r²SCAN+U gives BaMn2V2O8(100) (space group I4_1/acd) (remark: may be polar) a surface energy of 0.95 J/m².
r2SCAN predicts that Ni2ZrAl(110) (space group Fm-3m) (nonmagnetic calculation) has a surface energy of 1.76 J/m².
r²SCAN+rVV10 gives ZrGe2(010) (space group Cmcm) a surface energy of 1.59 J/m².
r2SCAN predicts that Bi16SnO19(SO3)7(001) (space group P1) (remark: may be polar) has a surface energy of 0.46 J/m².
r2SCAN predicts that ordered Ga0.5Al0.5As0.5P0.5(11-26) (space group R3m) has a surface energy of 1.09 J/m².
r2SCAN gives Y3Pd2In3(010) (space group Cmcm) a surface energy of 0.89 J/m².
r2SCAN predicts that Nb4GaB(210) (space group P4/mcc) has a surface energy of 2.70 J/m².
r²SCAN+U predicts that the (10-1) surface of Mn16GeSi15O48 (space group P1) has a surface energy of 0.90 J/m².
r2SCAN gives Mo2CoB2(013) (space group Immm) (nonmagnetic calculation) a surface energy of 3.42 J/m².
r²SCAN+rVV10 gives the (112) surface of K2NiF4-type Ca2GeO4 (space group I4/mmm) a surface energy of 1.45 J/m².
r2SCAN gives NbNiSi(210) (space group Pnma) (nonmagnetic calculation) a surface energy of 2.35 J/m².
r2SCAN gives Zn15MoO16(010) (space group Cm) a surface energy of 0.99 J/m².
r²SCAN+D4 predicts that TaSe3(20-1) (space group P2_1/m) has a surface energy of 0.23 J/m².
r2SCAN predicts that Y8VNi7Bi8(100) (space group F-43m) (remark: may be polar) has a surface energy of 1.10 J/m².
r2SCAN predicts that Y3Pd12Bi(114) (space group P4/mmm) has a surface energy of 1.36 J/m².
RPBE gives the (210) surface of BiPtTe (space group P213) a surface energy of 0.27 J/m².
r2SCAN predicts that Hf2Al4C5(0001) (space group R-3m) has a surface energy of 1.17 J/m².
r²SCAN+rVV10 predicts that the (130) surface of MgGa2Te2Se2 (space group C2) has a surface energy of 0.57 J/m².
r2SCAN predicts that A15 V3Sb(111) has a surface energy of 2.31 J/m².
r2SCAN predicts that Y11Mg9Co4(310) (space group Cmmm) has a surface energy of 1.09 J/m².
r2SCAN gives Ta2WOs(110) (space group Fm-3m) a surface energy of 3.28 J/m².
r²SCAN+rVV10 gives TcCd11As24(110) (space group C222) a surface energy of 0.57 J/m².
r2SCAN gives Ca2Cd2P3(10-1) (space group C2/m) a surface energy of 0.60 J/m².
r²SCAN+rVV10 predicts that RbSH(001) (space group P2_1/m) has a surface energy of 0.18 J/m².